First-principles data

PBEsol on HSE06 geometries run on monoclinic zirconium dioxide, F on the O site paired with F on the O site, charge +1, spin 1/2, on the O site with 3 Zr at a mean 2.09 Å and the O site with 3 Zr at a mean 2.09 Å, about C1 symmetry, nucleus: Zr with 7 O at 2.07 to 2.30 Å, 3.33 Å from the atom with the most spin (remark: not checked against measurements) finished: quadrupole coupling eQVzz/h of ⁹¹Zr = -20.3 MHz